{"formula": "carbon dioxide-III", "xc": "r2SCAN+D3", "lattice energy [kJ/mol]": 27.7}